Computed values

GeSi10C [P3m1]
functional: r2SCAN meta-GGA
a-axis lattice constant: 3.751 Å
unit cell dimension c: 18.45 Å
density: 2.699 g/cc
nearest-neighbor distance averaged over all atoms: 2.247 Å
d<sub>min</sub>(C–first shell): 1.911 Å
largest C–ligand distance in the first coordination shell: 1.911 Å

Ta4Mo [C2/m]
functional: optB86b-vdW
atomic volume: 17 Å³ per atom

Be<sub>2</sub>CdHgSe<sub>4</sub> [I-4, No. 82]
functional: r2SCAN meta-GGA
conduction-band effective mass: 0.17 m0

MgNbPt<sub>2</sub> [P4/mmm, No. 123]
functional: LAK
density of states within about 0.2 eV of the Fermi energy: 0.369 states/eV per atom

AgIn2Sb [Cm]
functional: PET-OMAD-S (machine-learned potential)
remark: without LO-TO splitting
ω<sub>max</sub>(Γ): 136 cm^-1

CrW<sub>3</sub>Sb<sub>8</sub> [P422, No. 89]
functional: HSE06 hybrid DFT
remark: not the ground state; doubtful
atomic volume: 21 Å³ per atom

ordered CaS<sub>0.25</sub>Se<sub>0.75</sub> [Cmmm, No. 65]
functional: r2SCAN meta-GGA
softest optical mode frequency at q = 0 (negative if unstable): 91.77 cm^-1
relative permittivity ε<sub>r</sub> (electronic contribution, averaged over directions): 4.963
zero-frequency electronic refractive index (directional average): 2.228

BaAuH<sub>3</sub> [R3m, No. 160]
functional: SG4
static dielectric constant ε<sub>0</sub>: 21

LaPdGeP [P4/nmm, No. 129]
functional: optPBE-vdW
formation energy per atom: -1.0 eV per atom

orthorhombic PdSi, (100) biaxial strain, ε<sub>∥</sub> = -3.6%, ε<sub>⊥</sub> = 0
functional: r2SCAN meta-GGA
remark: without LO-TO splitting
ω<sub>max</sub>(Γ): 420 cm^-1

Cs<sub>2</sub>CaMgSb<sub>2</sub> [P-4m2, No. 115]
functional: r2SCAN+D3(BJ)
calculated E<sub>g</sub> (direct): 1.651 eV

w-BN, uniaxial strain ε = +1.2% along [11-20]
functional: DFT-LDA
calculated bandgap: 5.0 eV
experimental value: unstrained BN (hexagonal, P63/mmc): band gap = 6.0 eV

MgHg3SeTe3 [R3m], -1.6% biaxial strain in the (0001) plane
functional: r2SCAN meta-GGA
a-axis lattice constant: 4.499 Å
unit cell dimension c: 45.09 Å
density: 6.856 g/cc
nearest-neighbor distance averaged over all atoms: 2.749 Å
d<sub>min</sub>(Hg–first shell): 2.663 Å
largest Hg–ligand distance in the first coordination shell: 2.843 Å

half-Heusler YNiBi, at a pressure of 8 GPa
functional: GW (G₀W₀@PBE)
calculated E<sub>g</sub> (direct): 1.576 eV

BaMgIn<sub>3</sub> [I-4m2, No. 119], ε<sub>biax</sub> = +0.5% in the (001) plane
functional: HSE06 hybrid DFT
density of states within about 0.2 eV of the Fermi energy: 0.275 states/eV per atom
energy relative to the unstrained structure: 0.411 meV/atom
mean biaxial stress (tension positive): 0.381 GPa

MgCdAs4 [F222]
functional: PET-OMAD-S (machine-learned potential)
bulk modulus: 38 GPa

ScInN2 [C2/m]
functional: DD-r2SCANH
calculated E<sub>g</sub> (direct): 2.538 eV

NiAl<sub>5</sub> [C2/m, No. 12]
functional: HSE06 hybrid DFT
softest optical mode frequency at q = 0 (negative if unstable): 83.25 cm^-1

MoZn<sub>7</sub> [Fm-3m, No. 225]
functional: DFT (PBEsol)
ρ(300 K): 18 uOhm cm

Pd5Cd [P4/mmm]
functional: r2SCAN meta-GGA
density of states within about 0.2 eV of the Fermi energy: 1.283 states/eV per atom

La6FeRuBi2 [R3m]
functional: AM05
atomic volume: 30 Å³ per atom

K<sub>6</sub>Au<sub>4</sub>BrCl [I4/mmm, No. 139]
functional: HSE06 hybrid DFT
calculated bandgap: 0.5 eV

GeS2 [P21/c]
functional: r2SCAN+D3(BJ)
largest normal-mode wavenumber at the simulation cell's Brillouin-zone center: 436.3 cm^-1

In<sub>3</sub>AlSb<sub>2</sub>As<sub>2</sub> [R3m, No. 160]
functional: DFT-LDA
calculated bandgap: 0.0 eV

GeSiS<sub>2</sub>Se<sub>2</sub> [C2, No. 5]
functional: r2SCAN meta-GGA
remark: without LO-TO splitting
ω<sub>max</sub>(Γ): 518 cm^-1

Co<sub>3</sub>NiSi<sub>8</sub> [Pm-3m, No. 221], ε<sub>biax</sub> = +1.5% in the (110) plane
functional: PET-OMAD-S (machine-learned potential)
energy relative to the unstrained structure: 5.545 meV/atom
mean biaxial stress (tension positive): 4.481 GPa

TaRuP [F-43m, No. 216]
functional: SCAN+rVV10
atomic volume: 16 Å³ per atom

BaLaNiO4 [I4mm]
functional: DFT (PBEsol)
remark: without LO-TO splitting
ω<sub>max</sub>(Γ): 530 cm^-1

Ba<sub>2</sub>NaAuO<sub>4</sub> [P4/mmm, No. 123]
functional: DFT (PBEsol)
remark: doubtful
direction-averaged hole mass m<sub>h</sub> (harmonic mean): 1.166 m0

Na<sub>2</sub>ScBO<sub>4</sub> [I-4, No. 82]
functional: r2SCAN meta-GGA
calculated bandgap: 4.7 eV

GdScO<sub>2</sub> [R-3m, No. 166], at a pressure of 4 GPa
functional: r2SCAN meta-GGA
atomic volume: 17 Å³ per atom

NiSn [P6/mmm, No. 191]
functional: vdW-DF2
calculated bandgap: 0.0 eV